## MFM capacitor at V = 0 (film: Pca21 Hf0.5Zr0.5O2 (001), both electrodes: RuO2 (100) with O termination), 8 cation planes thick, ordered alloy, rutile RuO2 strained to fit the film, abrupt single-domain model, polarization counted from cubic fluorite, with 1/2 O added and 1/2 H added for each outermost cation at its top interface, polarized away from the top interface, at the interface that the polarization points toward
r2SCAN+rVV10 results
remark: not checked against measurements; the film became distorted at an interface; the film reconstructed here
2D density of Zr(film)···O(electrode) close contacts: 6.3 per nm²
shortest Zr(film)–O(electrode) distance: 2.04 Å
average contact length d_avg from zirconium in the film to oxygen in the electrode: 2.22 Å
2D density of Hf(film)···Ru(electrode) close contacts: 6.3 per nm²
shortest Hf(film)–Ru(electrode) distance: 2.67 Å
average contact length d_avg from hafnium in the film to ruthenium in the electrode: 3.22 Å